- tetragonal Y2AsBi [P4/mmm]: sX-LDA theoretical band gap Eg 0.00 eV
- cubic Rh7Zn [Fm-3m]: v2-sregTM theoretical band gap Eg 0.00 eV